When Cu2CdSiSe2S2 in Fmm2 (at 300 K) is calculated with r²SCAN, the intragranular κ_lat along the a axis (grain size 100 nm) is 1.8 W/(m K), the b-axis κ_ph within one 100 nm crystallite is 1.8 W/(m K) and the κ_L along c in a single 100 nm grain is 1.3 W/(m K).